Computed values

hybrid DFT (HSE06) gives Ti on Si's site next to interstitial C in 4H-SiC [P63mc] (in its lowest form at each charge) (remark: not checked against measurements) a relaxation volume in charge state -1 with the Fermi level at the valence band maximum of 17.0 Å^3, a relaxation volume for q = -1, E$_F$ at the CBM of 16.6 Å^3, a sensitivity of the defect formation energy to biaxial tensile strain in the (001) plane, charge state -1, electron chemical potential at the VBM of -569 meV/%, a minimum ∂E$_{form}$/∂ε over orientations, uniaxial tension along [100] with lateral relaxation, charge state -1, Fermi level at E$_v$ of -288 meV/% and an upper limit over orientations of the formation energy vs. tensile strain slope, uniaxial stress along [100], charge -1, Fermi energy at the valence band edge of -98 meV/%.